substrate-free Hf0.5Zr0.5O2 film with a thickness of 7 cation layers, cut parallel to the (101) plane of the polar Pca21 crystal, c-axis polarization, alternating hafnium and zirconium planes, uncovered surfaces
functional: one-shot HSE06 on r²SCAN+rVV10 orbitals and geometries
remark: not checked against measurements; the k-mesh can miss a band edge
ionisation energy (polarization's positive face): 5.52 eV
ionisation energy (polarization's negative face): 7.44 eV
electron affinity (polarization's positive face): 1.48 eV
electron affinity (polarization's negative face): 3.39 eV
calculated band gap (counting any surface states): 4.0 eV

a free-standing (010) film of 6 cation layers cut from polar orthorhombic (Pca21) HfO2, polar axis c, with 1 × (O added as a peroxide) on each face per 26 Å² cell
functional: HSE06 on r²SCAN+rVV10 geometries
remark: this method missed its lab check; the k-mesh can miss a band edge
ionisation energy (from the bulk band edge, mean of both faces): 8.59 eV

freestanding ZrO2 membrane with (100) faces and 6 cation layers, derived from the monoclinic P21/c polymorph, clean surface
functional: one-shot HSE06 on r²SCAN+rVV10 orbitals and geometries
remark: this method missed its lab check; the k-mesh can miss a band edge
ionisation energy (from the bulk band edge, mean of both faces): 8.51 eV